Y2CuNi3Ge4 (space group P-4m2), As substituting for Ge (site 2 of 3), 1 in 12 | DFT (r2SCAN) | electronic DOS in a window of about ±0.4 eV centered on the Fermi energy 0.433 states/eV per atom
HfNb$_{2}$O$_{8}$Ti (space group C2) | hybrid DFT (HSE06) | electronic DOS in a window of about ±0.4 eV centered on the Fermi energy 0.106 states/eV per atom | largest atomic spin magnetic moment 0.752 μB
AgScZn$_{2}$ (space group Fm$\bar{3}$m), Hf atom occupying a Sc lattice site, 1/8 substitution | hybrid DFT (HSE06) | electronic DOS in a window of about ±0.4 eV centered on the Fermi energy 0.287 states/eV per atom
Au3Cu (space group Cmmm) | hybrid DFT (HSE06) | electronic DOS in a window of about ±0.4 eV centered on the Fermi energy 0.227 states/eV per atom
Si$_{8}$TiW$_{2}$Zr (space group C222), neutral missing Si atom (next to 9 Si, 1 Ti, 2 W and 2 Zr), 24-atom supercell | AM05 | electronic DOS in a window of about ±0.4 eV centered on the Fermi energy 0.331 states/eV per atom
Bi$_{2}$RuSc$_{6}$ (space group P$\bar{6}$2m), neutral missing Sc atom (12-fold site), 27-atom supercell | optB88-vdW | electronic DOS in a window of about ±0.4 eV centered on the Fermi energy 1.010 states/eV per atom
Ni2Sn3 (space group P63/mmc) | r2SCAN+SOC | electronic DOS in a window of about ±0.4 eV centered on the Fermi energy 0.324 states/eV per atom
LaMg$_{8}$Sb$_{6}$ (space group R$\bar{3}$) | hybrid DFT (HSE06) | electronic DOS in a window of about ±0.4 eV centered on the Fermi energy 0.180 states/eV per atom
Ba$_{3}$Si$_{6}$Sr (space group Amm2) | DFT (PBEsol) | electronic DOS in a window of about ±0.4 eV centered on the Fermi energy 0.479 states/eV per atom
AlGa$_{2}$Zr (space group I$\bar{4}$m2), neutral Ga antisite on the Al site, 36-atom supercell | hybrid DFT (HSE06) | electronic DOS in a window of about ±0.4 eV centered on the Fermi energy 0.241 states/eV per atom
Mo$_{3}$N$_{4}$Zr$_{3}$ (space group R32) | r2SCAN-L | electronic DOS in a window of about ±0.4 eV centered on the Fermi energy 0.506 states/eV per atom
Ag$_{4}$Pd$_{5}$Zn (space group P4/mmm), neutral missing Ag atom (site 2 of 2), 40-atom supercell | DFT (r2SCAN) | electronic DOS in a window of about ±0.4 eV centered on the Fermi energy 0.429 states/eV per atom
MoSi (space group P4/nmm), neutral Si-on-Mo antisite, 32-atom cell | r2SCAN+SOC | electronic DOS in a window of about ±0.4 eV centered on the Fermi energy 0.345 states/eV per atom
CdPbSn$_{2}$Te$_{4}$ (space group Imma) | DFT (r2SCAN) (remark: doubtful) | electronic DOS in a window of about ±0.4 eV centered on the Fermi energy 0.141 states/eV per atom
Nb$_{2}$SeTe$_{7}$W$_{2}$ (space group P3m1), Sb atom occupying a Te lattice site (site 6 of 7), 1/21 substitution | rev-vdW-DF2 | electronic DOS in a window of about ±0.4 eV centered on the Fermi energy 0.558 states/eV per atom
Fe$_{2}$Si (space group P$\bar{3}$m1), Sn atom occupying a Fe lattice site (next to 2 Fe and 6 Si), 1/24 substitution | DFT (r2SCAN) (remark: doubtful: the cells may be in different spin or electronic states, so their differences needn't come from the stated change) | electronic DOS in a window of about ±0.4 eV centered on the Fermi energy 0.655 states/eV per atom | spin polarization near E$_{F}$ -32.45 % | net μ$_{spin}$ per cell 44.17 μB